Simulation summary

At the r²SCAN level, Mo substituting for Al at the Σ3 (112)[1-10] symmetric tilt grain boundary in CsCl-type NiAl (2.49 solute atoms per nm²) shows a shortest Mo-Ni distance of 2.48 Å, a shortest Mo-Al distance of 2.55 Å, a Bader charge of the Mo solute of 0.06 e and an expansion normal to the boundary, relative to the clean one of 0.06 Å.